Within r2SCAN+rVV10, a surface Ta atom (bonded to 5 N, and to Cl of the adsorbate; 0.6 Å below the adsorbate-free surface's top heavy atom) beside reacted ClF3 (split into Cl (on Ta) and 3 × F (on Ta)) on distorted form of the adsorbate-free c-TaN(100) surface (at a coverage of 0.65/nm²) (remark: the thin slab distorts; the surface is metastable, as it has a lower form; other products may be lower) is found to have a shortest bond length Ta-N of 2.12 Å, a longest bond length Ta-N of 2.27 Å and a bond length Ta-Cl (to the adsorbate) of 2.38 Å.